DFT results

CdZn3Se2Te2 in P3m1, (11-20) surface, 8.4 Å film
functional: HSE
ionization potential: 6.0 eV

copper indium oxide (CuInO3) in R3m, (11-20) surface plane, 10.2 Å thick film
functional: GGA-PBEsol
remark: doubtful: the cells may differ in a second way, such as a distortion that only some of them made, so their differences needn't come from the stated change
ionization potential: 5.9 eV

Rb2CdSbH in P21/m, (010) surface plane, 4.7 Å thick film
functional: HISS+SOC
ionization potential: 2.9 eV

manganese gallium oxide (MnGa2O4) in C2/m, (110) surface plane, 14.3 Å thick film
functional: DFT-LDA
remark: not the ground state
ionization potential: 4.7 eV

MoSTe, nanosheet
functional: GGA-PBEsol
ionization potential: 5.2 eV

strontium indium iodide (SrIn2I4) in C2/m, (100) surface plane, 12.2 Å thick film
functional: GGA-PBEsol
ionization potential: 5.6 eV

rubidium potassium phosphide (RbK2P) in Fm-3m, (110) surface plane, 14.0 Å thick film
functional: HISS
ionization potential: 2.7 eV

PbFCl-type GdOCl, (100) surface plane, 7.8 Å thick film
functional: HSE
ionization potential: 6.8 eV

low-cristobalite BeF2, (001) surface plane, 9.9 Å thick film
functional: DFT-LDA
ionization potential: 9.7 eV

ordered Mg0.2Hg0.4Zn0.4Se in I-4m2, (100) surface plane, 4.2 Å thick film
functional: MS-B86bl
ionization potential: 5.5 eV

In2HfCl2Br4 in C2/m, (001) surface, 17.9 Å film
functional: OFR2
ionization potential: 6.5 eV

Cd3STe2 in Imm2, (100) surface plane, 11.1 Å thick film
functional: mTASK
ionization potential: 5.6 eV

η-UO3, (100) surface plane, 7.8 Å thick film
functional: r2SCAN+rVV10
ionization potential: 7.7 eV

ε-InSe, nanosheet, 2L
functional: SCAN
ionization potential: 5.9 eV

ScWN3 in P21/m, (010) surface, 5.2 Å film
functional: GGA-PBEsol
ionization potential: 4.2 eV

magnesium beryllium selenide (MgBeSe2) in I-42d, (110) surface plane, 8.0 Å thick film
functional: GGA-PBEsol
ionization potential: 6.1 eV

HgSbTeI in Cm, (010) surface plane, 10.6 Å thick film
functional: rVV10
ionization potential: 5.0 eV

YAsS4 in P-1, nanosheet, 1L nanosheet
functional: DFT-LDA
ionization potential: 6.8 eV

AlTiSiN in P63mc, (10-10) surface plane, 4.9 Å thick film
functional: HSE
remark: doubtful: this k-mesh is coarse for a metal
ionization potential: 3.8 eV

TiGeO4, (100)-oriented film, thickness ≈ 9 Å, indices referred to the ordered cell, Hf substituted for the outermost Ti
functional: HSE12s+SOC
ionization potential: 7.7 eV

TeSe2 in C2, sheet, 5 layers
functional: r2SCAN+D3(BJ)
ionization potential: 5.2 eV

tetragonal BiOBr, nanosheet, 3L
functional: HSE06+D3
ionization potential: 7.8 eV
experiment: BiOBr (P4/nmm): ionisation energy 5.94 eV (as-prepared powder, UPS)

Mg3Zn3S5Se in Cm, (010) surface plane, 17.7 Å thick film
functional: r²SCAN
ionization potential: 6.3 eV

silver aluminum telluride (AgAlTe2), (010)-oriented film, film thickness ~9 Å, {110}-oriented with respect to the parent cubic axes, S in place of the outermost Te
functional: HSE
ionization potential: 6.4 eV

Li2S in Pnma, (010) surface, 9.4 Å film
functional: r²SCAN
ionization potential: 5.2 eV

strontium tin fluoride (SrSnF6) in Fm-3m, (001) surface plane, 4.4 Å thick film
functional: PBEsol+D3(BJ)
ionization potential: 8.4 eV

InGa2B2P5 in R3m, (11-20) surface plane, 5.4 Å thick film
functional: r²SCAN
remark: doubtful: the cells may differ in a second way, such as a distortion that only some of them made, so their differences needn't come from the stated change
ionization potential: 4.6 eV

BaBePH in P3m1, (11-20) surface plane, 13.9 Å thick film
functional: vdW-DF3-opt1
ionization potential: 3.9 eV

AuPS2 in Pm, nanosheet, 3L
functional: r²SCAN
remark: doubtful
ionization potential: 4.7 eV

Rb2HOCl in P21/m, (100) surface, 12.5 Å film
functional: r²SCAN
ionization potential: 4.4 eV

HgZn2S3, (11-20) film, about 8 Å thick (on the ordered crystal's own axes), with Te for the outermost S
functional: HSE
ionization potential: 6.2 eV

scandium indium zinc selenide (ScInZnSe3) in P21/m, (010) surface plane, 5.8 Å thick film
functional: HSEsol
ionization potential: 5.0 eV